crystal, system, theory, remark, binding energy Eb of the germanium 3d5/2 level with respect to the vacuum level of the surface without adsorbates (calibrated to one measured line) [eV], XPS chemical shift of Ge 3d5/2 from the substrate component [eV]
"bare Ge(100), with buckled dimers (p(2×2))", "surface Ge atom (bonded to 3 Ge, and to C of the adsorbate; 0.5 Å below the adsorbate-free surface's top heavy atom) beside intact adsorbed acetone, coverage 0.78 per nm²", PBEsol ΔSCF on r2SCAN+rVV10 geometries, a 3p hole stands in for the 3d one, 33.64, -0.18
"Si0.5Ge0.5(100)-(2×1), with one Cl on each dimer atom", "surface Ge atom (bonded to 3 Si, and to N of the adsorbate; 2.1 Å below the adsorbate-free surface's top heavy atom) beside intact adsorbed pyridine, coverage 0.82 per nm²", HSE06 ΔSCF on r2SCAN+rVV10 geometries, one random arrangement of the alloy; a 3p hole stands in for the 3d one; a bond of the surface opens, 35.91, 0.79